At the rVV10 level, Ga10Al6PSe13S2 (space group Pm) (close pair) (remark: doubtful) shows an energy of the pair relative to the two isolated defects of -0.181 eV. According to DFT-r2SCAN, Ti₂NiZn₅ (space group I4/mmm) has a wavenumber of the lowest-lying optical phonon at the Brillouin zone centre (negative if imaginary) of 120.5 cm-1. According to PET-OMat-S (machine-learned potential), a neutral Nb vacancy (8-fold site) in Nb6WZn (space group I4/mmm) (32-atom cell, from the pure elements) has a defect formation enthalpy ΔHf of 2.4 eV. According to DFT-r2SCAN, a (101̄0)-oriented surface of Ca₂Mg₃Ag (space group P6₃/mmc) (film 5.3 angstroms in thickness) has a mean nearest-neighbour distance of 3.112 Å, a film thickness (nucleus to nucleus) of 3.649 Å and a smallest interatomic separation of 2.939 Å. At the DFT-PBEsol level, TaNbN2 (space group P3m1) shows a density of states N(E) averaged over approximately EF ± 0.4 eV of 0.202 states/eV per atom. According to DFT-PBEsol, HfZr₂ZnO (space group Cmc2₁) has an atomic volume of 16 Å³/atom. At the DFT-HSE06 level, P incorporated on the Al sublattice (site 2 of 2) in SrAl₄O₇ (space group C2/c) (substitution level 1/16) shows a lattice parameter a of 13.28 Å, a lattice constant b of 9.008 Å, a length of lattice vector c of 5.483 Å, an average bond length at the dopant site (4 nearest neighbors) of 1.837 Å and a change in average atomic volume of -0.020 %. According to DFT-r2SCAN, a neutral Sn vacancy in Pb3SnS4 (space group P21/m) (32-atom cell, from the pure elements) has a defect formation enthalpy ΔHf of 1.2 eV. At the SevenNet-l3i5 (machine-learned potential) level, Mo substituting for Sn in chalcopyrite ZnSnAs2 (space group I-42d) (1 in 8) shows a substitution energy E_sub of 1.1 eV. According to HSE06+D3(BJ), Hg3ZrSe2Cl6 (space group P21/c) has a calculated largest gap near EF of 3.854 eV and a calculated occupied-unoccupied gap of 3.854 eV. At the PET-OMAD-S (machine-learned potential) level, a (010)-oriented surface of RuPSe (space group P2₁/c) (film 11.8 angstroms in thickness) shows a surface energy γ of 1.3 J/m². According to DFT-HSE06, a (001)-oriented surface of CsAuSe₃ (space group C2/c) (film 14.1 angstroms in thickness) has a valence band maximum below the vacuum level of 5.4 eV.